Calculated properties

According to PET-MAD-S 1.6 (machine-learned potential), Pt3 Zr2 in I4/mmm, no. 139 has a shear modulus (Hill average) of 50.26 GPa, a Young's modulus (Hill average) of 135.3 GPa, a Poisson's ratio (Hill average) of 0.346, a longitudinal speed of sound in a polycrystal of 3.898 km/s, a transverse speed of sound in a polycrystal of 1.891 km/s and an elastic Debye temperature of 240.8 K.
At the PBEsol+DMFT level, Co5 Ni1 Pt4 in Pmmm, no. 47 shows a largest lasting moment of a d shell in the paramagnet of 1.198 μB, a largest instantaneous moment of a d shell of 1.760 μB and a mass enhancement of the quasiparticles of 2.628.
At the r²SCAN level, Ag1 Al1 Cd1 Te3 in Cm, no. 8 shows an energy of formation of -0.46 eV per atom.
At the GGA-PBEsol level, O6 Pb1 Sr2 Zr1 in P21/c, no. 14 shows a volume of 14.1 Å³ per atom.
According to PET-OMat-S (machine-learned potential), Ca1 Co1 Sb2 in P4/nmm, no. 129 (at p = 6 GPa) has a volume of 21.4 Å³ per atom.
At the r²SCAN level, Cu2 Ga1 Ni3 in Cmmm, no. 65 (+1% [001] uniaxial strain) shows a density of states within about 0.2 eV of the Fermi level of 0.547 states/eV per atom, an energy relative to the unstrained cell of 0.242 meV/atom and a uniaxial stress, positive in tension of 0.578 GPa.
At the rVV10 level, Nb1 Sn2 Te6 in C2/m, no. 12 shows a density of states within about 0.2 eV of the Fermi level of 0.718 states/eV per atom.
According to GGA-PBEsol, As1 Cr1 Pt6 in P4/mmm, no. 123 has an energy of formation of -0.10 eV per atom.
At the HSE level, chalcopyrite MgSiP2 in I-42d, no. 122 (+1% [100] uniaxial strain) shows a mean electron mass of 0.34 electron masses.
According to GW (G0W0@PBE), rock-salt YSe has a calculated band gap of 0.00 eV. In experiments on it, the band gap is 0 eV (a metal, no gap).
According to revTPSS, Al5 As2 B1 N1 P3 in Pm, no. 6 (biaxially strained by +2% in the (100) plane) has a calculated smallest direct gap of 0.149 eV.
According to SevenNet-0 (machine-learned potential), C6 Fe1 Mn1 N6 Rb2 in Fm-3m, no. 225 (keeping the Cs2MnFeC6N6 lattice) has a bulk modulus of 72 GPa.
At the MACE-MPA-0 (machine-learned potential) level, Pt4Ni2Pd3 in Immm (remark: without LO-TO splitting) shows a top optical phonon of 198 cm⁻¹.
According to r2SCAN+D3(BJ), C4H4GaI3N2 in P-1, no. 2 (biaxially strained by -1.2% in the (010) plane) has a longest distance from C to its first shell of neighbours of 1.083 Å.
At the HSE level, At2 Cl2 Cs2 Pb1 in I4/mmm, no. 139 shows a calculated band gap of 3.06 eV.
According to GGA-PBEsol, Bi1 Cl6 K1 Mn1 in P312, no. 149 (remark: without LO-TO splitting) has a top optical phonon of 250 cm⁻¹.
At the MS-PBEl level, C1 Ge6 Si5 in P3m1, no. 156 shows an energy of formation of 0.23 eV per atom.
At the r²SCAN level, Sn2Ge13Si in P3m1 (+3.6% shear strain between [0001] and [11-20]) shows a mean distance to the nearest neighbour of 2.468 Å, a shortest distance from Si to its first shell of neighbours of 2.428 Å and a longest distance from Si to its first shell of neighbours of 2.481 Å.
According to MACE-MPA-0+D3(BJ) (machine-learned potential), Hf1 Pt2 S6 in P-31m, no. 162 has a bulk modulus of 43 GPa.
At the PET-OMat-S (machine-learned potential) level, Se2 Te1 in P-3m1, no. 164 (remark: doubtful: it includes the strain energy of another functional's geometry) shows an energy relative to the P41212 structure of -88.23 meV/atom.
According to rVV10, C18H19Br2FeN6O3S2 in Cc has a lowest optical phonon at the zone centre (negative if imaginary) of 17.18 cm⁻¹.
At the HSE level, As2 Br3 Fe2 N3 in P1, no. 1 shows a calculated band gap of 0.99 eV.
At the BEEF-vdW level, ordered Sr0.25Ca0.75S in Cmmm, no. 65 shows a calculated smallest direct gap of 2.628 eV.
At the PBEsol+DMFT level, Fe3 Mn1 Ni3 Pt1 in Imm2, no. 44 (biaxially strained by +1% in the (001) plane) shows a calculated band gap of 0.00 eV.
According to MACE-MPA-0 (machine-learned potential), Zr2CoNiBi2 in P-4m2 has an energy of formation of -0.39 eV per atom.
According to GGA-PBEsol, VSi2 in Fm-3m has a net moment of 0.43 μB per atom.
At the r²SCAN level, Ti4InAs3 in P63/mmc (+1% biaxial strain in the (11-20) plane) shows a strain normal to the (11-20) plane of -0.861 %.
According to HSE06@PBE, Cd4SnSiO8 in P2/m (at 6 GPa) has a calculated band gap of 2.39 eV.
At the EAM (force field) level, Ti5Mo4 in P-3m1 (+2.4% biaxial strain in the (10-10) plane, other dimensions held) shows an energy relative to the unstrained cell of 20.77 meV/atom and a mean in-plane stress, positive in tension of 7.905 GPa.
According to DFT-LDA, Pt1 Si3 Sr1 in I4mm, no. 107 (remark: doubtful: it includes the strain energy of another functional's geometry) has an energy of formation of -0.74 eV per atom.
At the MACE-MPA-0+D3(BJ) (machine-learned potential) level, Ga8As7Sb in R3 shows an energy of formation of -0.19 eV per atom.
At the AM05 level, Fe7 Ni5 Pt2 in P4/mmm, no. 123 shows a density of states within about 0.4 eV of the Fermi level of 0.823 states/eV per atom, a spin polarisation near the Fermi level of -43.54 % and a largest spin moment on one atom of 2.634 μB.